Formula; System; Functional; Remark; Total binding energy of the two co-adsorbed molecules before reaction (negative if bound) [eV]; Reaction energy from the separated reactants to the separated products [eV]; Reaction energy before product desorption, relative to the separated reactants [eV]; Total desorption energy of both volatile products [eV]
hydroxylated low-quartz SiO2(0001) with 9.7 geminal Si-OH per nm²; etch step (*O)2Si(OH)2 + HF(g) + H2O(g) → (*O)2SiF(OH) + H2O(g) + H2O(g) (HF replacing OH, with H2O as the proton's relay), surface unit cell of 1.44 nm²; ωB97M-V//r²SCAN+rVV10; not checked against measurements; -0.92; -0.09; -1.14; 1.05